vdW-DF-C09 run on orthorhombic ordered Cd₀.₅Hg₀.₅Se (Imma) (remark: doubtful: it includes the strain energy of another functional's geometry) finished: total-energy difference E − E(ordered P4/mmm) = 11.39 meV atom⁻¹